DFT results

Calculations on RuCo<sub>2</sub>NiAl<sub>4</sub> in P4/mmm (biaxial ε<sub>∥</sub> = -1.2%, (100) plane) with HSE03 yield a magnetic moment per atom of 0.20 μB/atom.
With HSE06+D3(BJ), we obtain for C30H16N9 in P-1 a magnetic moment per atom of 0.02 μB/atom.
Calculations on CsKUBr<sub>6</sub> in F-43m with PBEsol+U yield a magnetic moment per atom of 0.22 μB/atom.
Calculations on MgNiSn<sub>2</sub>O<sub>6</sub> in R3 (FM state) with MS2 yield a magnetic moment per atom of 0.20 μB/atom.
Calculations on Fe2Co7Pd3 in Cm with r²SCAN (remark: doubtful: it relaxed to a cell whose proportions differ from the given one's by over 8%) yield a magnetic moment per atom of 1.69 μB/atom.
With BEEF-vdW, we obtain for TaCo<sub>4</sub>Cu in F-43m (biaxial ε<sub>∥</sub> = +1.5%, (001) plane) (remark: doubtful) a magnetic moment per atom of 0.49 μB/atom.
With MS-PBEl, we obtain for LaMn<sub>2</sub>GeSi in I4mm a magnetic moment per atom of 0.86 μB/atom.
Calculations on FeRh<sub>4</sub>ZnCd<sub>2</sub> in P4/mmm (in the FeRh<sub>4</sub>ZnIn<sub>2</sub> lattice) with HSE06 yield a magnetic moment per atom of 0.67 μB/atom.
With r²SCAN, we obtain for Mn4Co8Ge3Si in R-3m a magnetic moment per atom of 1.25 μB/atom.
With MS1, we obtain for Cr<sub>4</sub>MoN<sub>3</sub> in P6<sub>3</sub>/mmc (remark: not the ground state) a magnetic moment per atom of 1.16 μB/atom.
Calculations on MnFe4Co4Ni in P4mm with vdW-DF2 yield a magnetic moment per atom of 1.52 μB/atom.
Calculations on Mo<sub>2</sub>IrCo<sub>5</sub> in Amm2 with mBEEF yield a magnetic moment per atom of 0.48 μB/atom.